DFT results

the Σ83 (735)[11-2] symmetric tilt grain boundary in fcc Cu
functional: r2SCAN + Landauer transport
remark: this method missed its lab check
RA product: 0.196 fΩ m²
mean reflection coefficient for electrons: 18.2 %
area-normalized Landauer conductance: 0.9288 ×10¹⁵ S/m²